Calculated properties

orthorhombic C2Cl4N3P (space group Cmcm, orthorhombic) | PET-MAD-S 1.6+D3(BJ) (machine-learned potential) (remark: without LO-TO splitting) | maximum zone-center phonon frequency (no LO-TO splitting) 1515 cm⁻¹
tetragonal BNi2Rh4Ti2 (space group I4/mmm, tetragonal) | PBEsol (remark: without LO-TO splitting) | maximum zone-center phonon frequency (no LO-TO splitting) 681 cm⁻¹
rhombohedral H6PdSr (space group R-3m, rhombohedral) | PBEsol (remark: without LO-TO splitting) | maximum zone-center phonon frequency (no LO-TO splitting) 1971 cm⁻¹
rhombohedral CuN2 (space group R-3m, rhombohedral), on the lattice of CuO2 | r2SCAN+D3(BJ) (remark: without LO-TO splitting) | maximum zone-center phonon frequency (no LO-TO splitting) 584 cm⁻¹
GePtO4 (space group I41md) | MACE-MPA-0 (machine-learned potential) (remark: without LO-TO splitting) | maximum zone-center phonon frequency (no LO-TO splitting) 671 cm⁻¹
tetragonal AsCsMg4N2 (space group P4/mmm, tetragonal) | PBEsol (remark: without LO-TO splitting) | maximum zone-center phonon frequency (no LO-TO splitting) 479 cm⁻¹
monoclinic Cd4HgO5 (space group C2/m, monoclinic) | SevenNet-0 (machine-learned potential) (remark: without LO-TO splitting) | maximum zone-center phonon frequency (no LO-TO splitting) 367 cm⁻¹
Mn6FeGaN2 (space group Fm-3m) | MACE-MPA-0 (machine-learned potential) (remark: without LO-TO splitting) | maximum zone-center phonon frequency (no LO-TO splitting) 548 cm⁻¹
monoclinic CN4SiSr2 (space group C2/m, monoclinic), -2.4% biaxial strain in the (001) plane | PBEsol (remark: without LO-TO splitting) | maximum zone-center phonon frequency (no LO-TO splitting) 2019 cm⁻¹
NaBaCdSb (space group P4/nmm) | PET-OMat-S (machine-learned potential) (remark: without LO-TO splitting) | maximum zone-center phonon frequency (no LO-TO splitting) 126 cm⁻¹
RbNa2Li3P2 (space group R-3m) | PBEsol (remark: without LO-TO splitting) | maximum zone-center phonon frequency (no LO-TO splitting) 596 cm⁻¹
tetragonal AlLiMg2Se4 (space group I-4, tetragonal) | HSE12+SOC (remark: without LO-TO splitting) | maximum zone-center phonon frequency (no LO-TO splitting) 387 cm⁻¹